Calculated properties

vdW-DF2 run on ClCs3O4S (space group #215) finished: lowest optical phonon at the zone centre (negative if imaginary) = 13.09 cm⁻¹